DFT results

Formula	Case	Functional	Remark	Electron affinity [eV]
Si3H	sheet, -1% biaxial strain in its plane	HSE06	-	3.42
MoSSe	2D form, +1.5% in-plane uniaxial strain perpendicular to the shortest lattice vector	PBE	doubtful	4.52
BiSbSe3	2D form, biaxial strain ε∥ = +2.4%	PBEsol	-	5.37
SnBiSbTe4	2D form, biaxial strain ε∥ = +1%	PBEsol	-	4.49
SnPtS4	sheet, on the lattice of SnPtSe4	r2SCAN	-	5.04
Al2SeS	sheet, +3% biaxial strain in its plane	revPBE	-	3.69
zirconium disulfide	2D form, +0.75% uniaxial strain along the shortest lattice vector	PBE	-	5.25
AlN	sheet, -0.8% uniaxial strain along a shortest lattice vector	PBEsol	-	2.43
SnPtSe4	2D form	HSEsol	-	4.56
HfSeS	2D form	LDA	doubtful	5.41
HfZrS2Se2	2D form	PBE	-	5.26
W2S3Se	sheet, +2% biaxial strain in its plane	PBE	doubtful	4.34
InTe	sheet	PBE	-	3.72
Hf2TiS6	2D form, biaxial strain ε∥ = +1.5%	PBE	-	5.83
HgZnCl4	2D form	PBE+D3	-	5.02
CdSe	sheet	PBE	-	4.64
TiSSe	2D form, in the unit cell of SnSSe	PBEsol	doubtful	5.51
Ge2S3Se	sheet, on the lattice of Sn2S3Se	PBEsol	doubtful	5.96
PtPdSe2S2	2D form, +0.5% uniaxial strain along the shortest lattice vector	r2SCAN	doubtful	4.47
CdZnCl4	2D form	PBEsol	-	3.61
WMo2S6	2D form, biaxial strain ε∥ = +2.4%	TPSS	-	4.68
WMoS4	2D form	PBEsol	-	4.00
SnCdSe2	2D form	SCAN	doubtful	3.97
MoSeTe	2D form, biaxial strain ε∥ = +3.6%	r2SCAN	-	4.43
Si4Ge2As3P3	sheet	PBEsol	doubtful	3.92
chromium thiophosphate	2D form	PBEsol	-	5.03
SnSSe	2D form, +2.4% uniaxial strain along the shortest lattice vector	PBEsol+SOC	doubtful	5.61
W2SSe3	2D form, +3% in-plane uniaxial strain perpendicular to the shortest lattice vector	HSE06@PBE	doubtful	3.39
MgCdI4	2D form	PBEsol	-	4.00
Bi2Sb2Se3Te3	sheet	HSE06	doubtful	4.73
TaReS4	2D form	LDA	-	4.54
Ge2SSe	2D form, biaxial strain ε∥ = +1%	PBE	doubtful: it relaxed to a cell whose proportions differ from the given one's by over 8%	3.58